Computed values

1. Co3Fe2Pt (space group Pmm2): DFT (PBEsol) net spin moment 1.73 μ_B/atom
2. O8Ti3V (space group C2/m, no. 12): HSE06 hybrid DFT net spin moment 0.08 μ_B/atom
3. (010)-oriented CoFe surface (space group Cmmm, no. 65), film thickness 6.0 Å: DFT (PBE) net spin moment 2.22 μ_B/atom
4. fcc Co: PW91 net spin moment 1.61 μ_B/atom; vs experiment: saturation moment per atom = 1.7 μB (fcc, approximate value)
5. As2CrO6 (space group P-31m, no. 162): r2SCAN meta-GGA net spin moment 0.44 μ_B/atom
6. (10-10)-oriented NiPd surface (space group R-3m, no. 166), film thickness 6.1 Å: DFT (PBEsol) net spin moment 0.55 μ_B/atom
7. CoZn (space group P6/mmm): DFT (PBE) net spin moment 0.65 μ_B/atom
8. CdMnO2 (space group Cm, no. 8): DFT (PBE) net spin moment 1.22 μ_B/atom
9. L12 PtFe3 (space group Pm-3m), (111) surface, 6.5 Å film: DFT-LDA net spin moment 2.19 μ_B/atom
10. (111)-oriented L12 FePd3 surface (space group Pm-3m, no. 221), film thickness 8.8 Å: DFT (PBE) net spin moment 1.05 μ_B/atom
11. VO2(B) (space group C2/m), (100) surface, 11.5 Å film: r2SCAN meta-GGA net spin moment 0.33 μ_B/atom
12. S2Se2SnV (space group Pm, no. 6), 2D sheet, 1L: DFT-LDA net spin moment 0.13 μ_B/atom